Simulation summary

We ran PBEsol on Ti4CoAu (P4/mmm) and found that its calculated band gap Eg is 0.0 eV.